Simulation summary

Q: What does DFT-r2SCAN give for GdPS [Pnma]?
A: The mh* along b is 1.8 mₑ, the a-axis hole mass mh,a is 1.8 mₑ and the hole effective mass along the c axis is 2.4 mₑ.

Q: What does DFT-r2SCAN give for Ba4AlIr2O10 [Cmc2_1]?
A: The a-axis hole mass mh,a is 1.9 mₑ, the hole effective mass along the c axis is 4.5 mₑ and the mh* along b is 6.8 mₑ.

Task: estimate the r²SCAN+U+rVV10 result for RbCoMoCl6 [C2].
Answer: mh at 8° to [100] 2.6 mₑ, mh* along b 4.2 mₑ and hole effective mass mh* at 8° from the (001) normal 7.9 mₑ

Q: What does DFT-r2SCAN give for Cd2OS [Cm]?
A: The mh* along b is 0.33 mₑ, the hole effective mass mh* at 4° from the (001) normal is 3.8 mₑ and the mh at 4° to [100] is 17 mₑ.

Task: estimate the r²SCAN+U result for Ca2GaMoO6 [P21/c].
Answer: hole effective mass mh* at 23° from the (001) normal 4.8 mₑ, hole mass 12° off [10−1] 9.5 mₑ and mh* along b 9.9 mₑ

Q: What does DFT-r2SCAN give for KBaYSi2O7 [P21/c]?
A: The mh* along b is 2.1 mₑ, the mh at 6° to [100] is 2.4 mₑ and the hole effective mass mh* at 6° from the (001) normal is 6.4 mₑ.

Q: What does r²SCAN+rVV10 give for K2TeS4 [C2/m]?
A: The hole effective mass along the c axis is 0.69 mₑ, the mh* along b is 0.92 mₑ and the mh* (⊥ bc plane) is 4.0 mₑ.

Task: estimate the r²SCAN+U result for yttrium chromium borate [R32].
Answer: effective mass of holes in the a–b plane 3.7 mₑ and hole effective mass along the c axis 3.7 mₑ

Q: What does r²SCAN+rVV10 give for ZnWO4 [C2/c]?
A: The mh at 10° to [100] is 0.91 mₑ, the hole effective mass mh* at 10° from the (001) normal is 1.5 mₑ and the mh* along b is 4.5 mₑ.

Q: What does r²SCAN+U give for Pb2MnAlO2(BO3)2 [P2_1/c]?
A: The hole effective mass at 10° from the normal to the bc plane is 0.87 mₑ, the mh* along b is 2.9 mₑ and the hole effective mass at 10 degrees from the crystallographic c direction is 11 mₑ.

Task: estimate the DFT-r2SCAN result for Cs3Ac(AsO4)2 [P-3m1].
Answer: effective mass of holes in the a–b plane 6.6 mₑ and hole effective mass along the c axis 12 mₑ

Q: What does DFT-r2SCAN give for CaCuF5 [P2_1/c]?
A: The mh* along b is 5.0 mₑ and the mh* (⊥ bc plane) is 33 mₑ.

Task: estimate the DFT-r2SCAN result for SrTi2F10 [C2/c].
Answer: hole mass 2° off [10−1] 11 mₑ and mh* along b 31 mₑ

Q: What does DFT-r2SCAN give for Ag3InF8 [P1]?
A: The hole mass 5° off [10−1] is 0.89 mₑ and the hole mass 17° off [101] is 3.0 mₑ.

Task: estimate the r²SCAN+U result for KCoRhF6 [P312].
Answer: effective mass of holes in the a–b plane 29 mₑ

Task: estimate the DFT-r2SCAN result for CaZnCl4 [I4_1/a].
Answer: effective mass of holes in the a–b plane 2.9 mₑ and hole effective mass along the c axis 19 mₑ